We ran HSE06 on gold on the niobium site (AuNb) in Co₂Nb (space group Fd-3m, No. 227) (1-in-8 replacement) and found that its near-E_F spin polarization is 2.62 % and its maximum site-projected spin moment is 2.174 μB.
We ran HSE06 on iron on the vanadium site (Fe_V) (next to 4 Mo, 4 Pd and 6 V) in Mo₂PdV₃ (space group P4/mmm, No. 123) (1-in-12 replacement) (remark: doubtful) and found that its near-E_F spin polarization is 18.86 % and its net μ_spin per cell is 9.894 μB.
When iron on the palladium site (FePd) in AgPd₆Pt (space group Fm-3m, No. 225) (1-in-24 replacement) is calculated with r²SCAN, the near-E_F spin polarization is -22.42 % and the maximum site-projected spin moment is 3.637 μB.
We ran GGA-PBEsol on the (11-20) surface of CoCu2Al3 (space group P3m1) (6.8 Å film) (remark: doubtful) and found that its near-E_F spin polarization is -19.26 %.
When a GePrTi(100) slab (space group P4/nmm, No. 129) (thickness t = 4.0 Å) is calculated with GGA-PBEsol, the near-E_F spin polarization is 71.14 % and the maximum site-projected spin moment is 2.277 μB.
When Ag₃Au₁₂Mn (space group P4/mmm, No. 123) is calculated with r²SCAN, the near-E_F spin polarization is -6.80 % and the maximum site-projected spin moment is 4.465 μB.
When an Al₄MoTi(001) slab (space group Imma, No. 74) (thickness t = 12.1 Å) is calculated with r²SCAN (remark: doubtful: the run may have ended in a false, metastable or unconverged electronic or spin state), the near-E_F spin polarization is 2.63 %.
We ran r²SCAN on cadmium on the platinum site (CdPt) in CuAu-type NiPt (12.5% Cd doping) (remark: doubtful) and found that its near-E_F spin polarization is -62.15 %, its net μ_spin per cell is 8.746 μB and its maximum site-projected spin moment is 0.808 μB.
We ran r2SCAN+rVV10 on platinum on the cobalt site (PtCo) in Heusler AlCo₂Ti (1-in-16 replacement) (remark: doubtful: the average over energy may be far from the value at the Fermi level itself, and can even change the other way) and found that its near-E_F spin polarization is 87.29 %.
We ran GGA-PBEsol on a Co₄FePt₅(110) slab (space group Pmmm, No. 47) (thickness t = 4.3 Å) (remark: doubtful) and found that its near-E_F spin polarization is -58.58 %.
We ran MS0 on BiF₆Ni (space group R-3, No. 148) (remark: doubtful) and found that its near-E_F spin polarization is 56.57 %.
We ran LDA on an Al₆MnSi₂(10-10) slab (space group P-62m, No. 189) (thickness t = 5.9 Å) (remark: doubtful) and found that its near-E_F spin polarization is 2.94 %.
When an AlFe₄Hf₅(101) slab (space group P4/mmm, No. 123) (thickness t = 12.2 Å) is calculated with r²SCAN (remark: doubtful), the near-E_F spin polarization is 2.58 %.
When FeMg₆MnO₈ (space group P4/mmm, No. 123) is calculated with r²SCAN, the near-E_F spin polarization is 99.99 % and the maximum site-projected spin moment is 4.269 μB.
When the (110) surface of FePt5 (space group P4/mmm) (7.7 Å film) is calculated with SCAN+rVV10, the near-E_F spin polarization is -12.21 % and the maximum site-projected spin moment is 3.446 μB.
When an Ag₂AlTi(110) slab (space group P4/mmm, No. 123) (thickness t = 6.3 Å) is calculated with r2SCAN+rVV10, the near-E_F spin polarization is 23.01 % and the maximum site-projected spin moment is 1.427 μB.
We ran HSE06 on a neutral vacancy on the tellurium sublattice (VTe) (site 2 of 2) in BrClCo₂Te₂ (space group Pmm2, No. 25) (supercell of 24 atoms) and found that its near-E_F spin polarization is 3.77 %, its net μ_spin per cell is 6.442 μB and its maximum site-projected spin moment is 2.327 μB.
We ran r²SCAN on indium on the iron site (InFe) in FeIr₃ (space group Pm-3m, No. 221) (1-in-8 replacement) and found that its near-E_F spin polarization is 19.27 %.
We ran GGA-PBEsol on a neutral nickel-on-iron antisite (NiFe) in FeNiO₆Sr₂ (space group Fm-3m, No. 225) (supercell of 40 atoms) (remark: doubtful) and found that its near-E_F spin polarization is -25.64 % and its net μ_spin per cell is 13.28 μB.
When a Fe₇Ir(100) slab (space group I4/mmm, No. 139) (thickness t = 6.0 Å) is calculated with GGA-PBEsol (remark: doubtful), the near-E_F spin polarization is -12.42 %.
When a Cu₃Ni(110) slab (space group P4/mmm, No. 123) (thickness t = 3.5 Å) is calculated with HSE06, the near-E_F spin polarization is -12.00 % and the maximum site-projected spin moment is 0.882 μB.
When an Al₃Fe₂Ir(110) slab (space group P4/mmm, No. 123) (thickness t = 4.1 Å) is calculated with HSE06, the near-E_F spin polarization is 72.74 % and the maximum site-projected spin moment is 3.112 μB.
We ran r²SCAN on FeMnO₆Sr₂ (space group P4/mmm, No. 123) (remark: doubtful) and found that its near-E_F spin polarization is 40.28 %.
We ran GGA-PBEsol on a BaMnP(100) slab (space group P4/nmm, No. 129) (thickness t = 3.8 Å) (remark: doubtful) and found that its near-E_F spin polarization is -5.75 %.